DFT results

According to PBEsol, Nb substituting for Hf in CaHfIr (P4/nmm) (1 in 8) has a near-Fermi-level density of states (DOS, window half-width ≈ 0.4 eV) of 0.877 states/eV per atom. According to r2SCAN+SOC, Al on the Ge site (6-fold site) in TiV3C2Ge2 (P3m1, no. 156) (1 in 8) has a near-Fermi-level density of states (DOS, window half-width ≈ 0.4 eV) of 0.579 states/eV per atom. At the HSE06 level, As on the P site in Y8ZnP3Te4 (R-3m, no. 166) (1 in 6) shows a near-Fermi-level density of states (DOS, window half-width ≈ 0.4 eV) of 0.329 states/eV per atom. According to HSE06, HfZr2Ti5N4 (Pmm2, no. 25) has a near-Fermi-level density of states (DOS, window half-width ≈ 0.4 eV) of 0.368 states/eV per atom. At the HSE06 level, neutral H in an interstitial position in Pt3Te8 (R-3, no. 148) (33-atom cell) shows a near-Fermi-level density of states (DOS, window half-width ≈ 0.4 eV) of 0.335 states/eV per atom. At the HSE06 level, As on the P site in BaCu4P2 (C2/m, no. 12) (1 in 10) shows a near-Fermi-level density of states (DOS, window half-width ≈ 0.4 eV) of 0.265 states/eV per atom. According to r2SCAN+SOC, a neutral Bi-on-Sc antisite defect (4-fold site) in Sc4BiS2 (P2_1/m, no. 11) (28-atom cell) has a near-Fermi-level density of states (DOS, window half-width ≈ 0.4 eV) of 0.539 states/eV per atom. At the r2SCAN level, the neutral Zr vacancy in ZrAgZnSn (Pmmm, no. 47) (32-atom cell) shows a near-Fermi-level density of states (DOS, window half-width ≈ 0.4 eV) of 0.408 states/eV per atom. At the r2SCAN+SOC level, Hg on the Zn site in Ba2ZnAl2 (C2/m, no. 12) (1 in 7) shows a near-Fermi-level density of states (DOS, window half-width ≈ 0.4 eV) of 0.710 states/eV per atom. According to LDA, Ni2CuTeS5 (Cm, no. 8) has a near-Fermi-level density of states (DOS, window half-width ≈ 0.4 eV) of 0.561 states/eV per atom. At the LDA level, In7Sn3 (P6_3mc, no. 186) shows a near-Fermi-level density of states (DOS, window half-width ≈ 0.4 eV) of 0.518 states/eV per atom. According to HLE17, MgMo2Si2 (P4/mbm, no. 127) has a near-Fermi-level density of states (DOS, window half-width ≈ 0.4 eV) of 0.229 states/eV per atom. At the PBEsol level, Pb substituting for In in Cu6InO8 (Fm-3m) (1 in 4) shows a near-Fermi-level density of states (DOS, window half-width ≈ 0.4 eV) of 0.444 states/eV per atom. At the PBEsol level, Ir3InB (R-3m, no. 166) shows a near-Fermi-level density of states (DOS, window half-width ≈ 0.4 eV) of 0.395 states/eV per atom. At the rev-vdW-DF2 level, a neutral Ge-on-Ir antisite defect (10-fold site) in Ir5Ge7 (I4mm, no. 107) (36-atom cell) shows a near-Fermi-level density of states (DOS, window half-width ≈ 0.4 eV) of 0.231 states/eV per atom. At the HSE06 level, Mg2Au4AgZn (P4/mmm, no. 123) shows a near-Fermi-level density of states (DOS, window half-width ≈ 0.4 eV) of 0.235 states/eV per atom. According to r2SCAN+SOC, Lu on the Sc site (next to 5 As and 1 Te) in Sc4As3Te (Cmmm, no. 65) (1 in 16) has a near-Fermi-level density of states (DOS, window half-width ≈ 0.4 eV) of 0.290 states/eV per atom. At the r2SCAN level, a neutral Cu-on-Al antisite defect in RhCuAl2 (Fm-3m, no. 225) (32-atom cell) shows a near-Fermi-level density of states (DOS, window half-width ≈ 0.4 eV) of 0.353 states/eV per atom. At the HSE06 level, Ba on the Ca site in CaNi3Al2 (P6/mmm, no. 191) (1 in 6) shows a near-Fermi-level density of states (DOS, window half-width ≈ 0.4 eV) of 0.289 states/eV per atom. At the optPBE-vdW level, YPd6Sb (P4/mmm, no. 123) shows a near-Fermi-level density of states (DOS, window half-width ≈ 0.4 eV) of 0.472 states/eV per atom. At the BLYP level, Au on the Zn site in Ca2MgZnBi4 (C2, no. 5) (1 in 4) shows a near-Fermi-level density of states (DOS, window half-width ≈ 0.4 eV) of 0.216 states/eV per atom. At the r2SCAN level, Cu on the Ni site (site 1 of 3) in Zr8Ni3Au (C222, no. 21) (1 in 9) shows a near-Fermi-level density of states (DOS, window half-width ≈ 0.4 eV) of 1.106 states/eV per atom. According to PBEsol, Fe on the Ni site (site 1 of 2) in Ti6Ni7Al16 (Fm-3m, no. 225) (1 in 7) has a near-Fermi-level density of states (DOS, window half-width ≈ 0.4 eV) of 0.472 states/eV per atom. At the r2SCAN level, Nb substituting for Ni in hcp Ni (P63/mmc) (1 in 36) shows a near-Fermi-level density of states (DOS, window half-width ≈ 0.4 eV) of 1.334 states/eV per atom, a spin polarisation in the vicinity of the Fermi level of -73.51 % and a largest atomic spin magnetic moment of 0.751 μ_B.